First-principles data

compound & case & theory & remark & result \\
\hline
hydroxylated m-ZrO2(-111) slab with 4.5 bridge-bonded OH per nm² of surface & Cl atom (bonded to Zr of the surface; one of 2 alike) of reacted PCl3 (split into ClP (on O) and 2 × Cl (on Zr)), adsorption density 0.75 nm⁻² & PBEsol ΔSCF on r²SCAN+rVV10 geometries & not checked against measurements; other products may be lower & Cl 2p3/2 BE shift (reference: Cl attached to P in PCl3 vapor) -4.17 eV \\
wurtzite ZnO(10-10) bearing 11.9 F per nm² after fluorination & Cl atom (bonded to 2 Zn of the surface) of reacted TaCl5 (split into Cl4Ta (on F, O and Zn) and Cl (on Zn)), adsorption density 0.75 nm⁻² & PBEsol ΔSCF on r²SCAN+rVV10 geometries & not checked against measurements; the surface is metastable, as it has a lower form; other products may be lower & Cl 2p3/2 BE shift from the 5-atom average of Cl bonded to Ta in gas-phase TaCl5 -0.59 eV \\
amorphous Si2N2O with surface densities of 1.7 NH2, 3.4 OH and 3.4 NH per nm² & Cl atom (bonded to Al; accepting an H bond from N; one of 3 alike) of intact adsorbed AlCl3, adsorption density 0.85 nm⁻² & HSE06 ΔSCF on r²SCAN+rVV10 geometries & not checked against measurements; one small patch, and a learned potential made the glass; the surface is metastable, as it has a lower form; a bond of the surface opens & Cl 2p3/2 BE shift (reference: Cl attached to Al in AlCl3 vapor) -3.20 eV \\
clean bixbyite In2O3(111) surface & Cl atom (bonded to 2 In of the surface) of reacted TaCl5 (split into Cl4Ta (on In and O) and Cl (on In)), adsorption density 0.56 nm⁻² & PBEsol ΔSCF on r²SCAN+rVV10 geometries & not checked against measurements; other products may be lower & Cl 2p3/2 BE shift from the 5-atom average of Cl bonded to Ta in gas-phase TaCl5 -2.53 eV \\
Ir(111), with a quarter layer of O in fcc hollows (2×2) & Cl atom (bonded to Ge; 2.1 Å above the adsorbate-free surface's top heavy atom; one of 2 alike) of intact adsorbed GeCl4, coverage 0.98 per nm² & r²SCAN ΔSCF on r²SCAN+rVV10 geometries & not checked against measurements; at best metastable, as a reacted form is lower & Cl 2p3/2 binding energy shift relative to Cl bonded to Ge in gas-phase GeCl4 (work function of the adsorbate-free surface added) -2.54 eV; Cl 2p3/2 BE shift, initial-state part (adsorbate-free surface WF added, reference: Cl bonded to Ge in gas-phase GeCl4) -0.31 eV; Cl 2p3/2 BE shift due to final-state effects, referenced to Cl bound to Ge in GeCl4 vapor (WF of the adsorbate-free surface added to the BE) -2.23 eV \\
TiN(111) with a complete O monolayer at the would-be N positions and 1/3 ML of H bound to O & Cl atom (bonded to Ta; one of 4 alike) of intact adsorbed TaCl5, adsorption density 1.08 nm⁻² & RPBE ΔSCF on r²SCAN+rVV10 geometries & not checked against measurements; an idealized termination; a bond of the surface opens & ΔE_B(Cl 2p3/2) + Φ(adsorbate-free surface), relative to the average over 5 Cl bonded to Ta in gaseous TaCl5 -3.63 eV \\
bare CoSi2(111), ending in a Si-Co-Si trilayer & Cl atom (in Cl3Ta; bonded to Ta, and to Co and Si of the surface) of reacted TaCl5 (split into Cl3Ta (on Co and Si), Cl (on Si) and Cl (on Co and Si)), coverage 0.91 per nm² & RPBE ΔSCF on r²SCAN+rVV10 geometries & not checked against measurements; other products may be lower & ΔE_B(Cl 2p3/2) + Φ(adsorbate-free surface), relative to the average over 5 Cl bonded to Ta in gaseous TaCl5 -1.41 eV \\
(101) face of alpha-cristobalite SiO2 carrying 4.9 hydroxyls per square nanometre as single silanols & Cl atom (bonded to Ta; Cl-Ta 2.25 Å) of intact adsorbed TaCl5, adsorption density 0.61 nm⁻² & r²SCAN ΔSCF on r²SCAN+rVV10 geometries & not checked against measurements & Cl 2p3/2 BE shift from the 5-atom average of Cl bonded to Ta in gas-phase TaCl5 -0.64 eV; Cl 2p3/2 CLS, initial-state component, relative to Cl bonded to Ta in TaCl5(g), 5-atom mean 0.01 eV; screening contribution to the Cl 2p3/2 CLS with respect to Cl bonded to Ta in TaCl5(g), averaged over 5 such reference atoms -0.65 eV \\
bare Pt(111) & Cl atom (bonded to 3 Pt of the surface; one of 2 alike) of reacted Cl2 (split into 2 × Cl (on Pt)), coverage 0.94 per nm² & RPBE ΔSCF on r²SCAN+rVV10 geometries & not checked against measurements; other products may be lower & Cl 2p3/2 XPS BE shift (ref. Cl bonded to Cl in Cl2 gas, adsorbate-free surface WF added) -3.83 eV \\
pristine β-Si3N4(10-10) & Cl atom (in AlCl; bonded to Al) of reacted AlCl3 (split into AlCl (on N) and 2 × Cl (on Si)), adsorption density 0.76 nm⁻² & HSE06 ΔSCF on r²SCAN+rVV10 geometries & not checked against measurements; other products may be lower & Cl 2p3/2 BE shift (reference: Cl attached to Al in AlCl3 vapor) -1.33 eV \\
pristine am-Al2O3 surface & Cl atom (bonded to Ti; Cl-Ti 2.24 Å) of intact adsorbed TiCl4, adsorption density 0.90 nm⁻² & r²SCAN ΔSCF on r²SCAN+rVV10 geometries & not checked against measurements; one small patch, and a learned potential made the glass; at best metastable, as a reacted form is lower & Cl 2p3/2 BE shift (reference: Cl attached to Ti in TiCl4 vapor) -1.29 eV; initial-state contribution to the Cl 2p3/2 core-level shift relative to Cl bonded to Ti in gas-phase TiCl4 -0.30 eV; final-state term of ΔBE(Cl 2p3/2) vs. gas-phase TiCl4 (reference Cl bonded to Ti) -0.99 eV \\
clean (0001) surface of ruthenium & Cl atom (in Cl4Ta; bonded to Ta) of the adsorbed product of the step TaCl5 → TaCl4* + Cl*, adsorption density 0.99 nm⁻² & r²SCAN ΔSCF on r²SCAN+rVV10 geometries & not checked against measurements; the product may have lower forms & ΔE_B(Cl 2p3/2) + Φ(adsorbate-free surface), relative to the average over 5 Cl bonded to Ta in gaseous TaCl5 -2.43 eV; initial-state part of the Cl 2p3/2 shift (relative to Cl bonded to Ta in gaseous TaCl5, a mean over 5 such atoms, after adding the adsorbate-free surface's work function) -0.41 eV; final-state (screening) part of the Cl 2p3/2 shift (relative to Cl bonded to Ta in gaseous TaCl5, a mean over 5 such atoms, after adding the adsorbate-free surface's work function) -2.02 eV \\